Simulation summary

With DFT (r2SCAN), we obtain for TaPt2Al3 (P4/mmm) (on the lattice of TaCo2Al3) an average nearest-neighbour interatomic distance of 2.540 Å and a mean Pt-site bond distance (CN = 8) of 2.521 Å.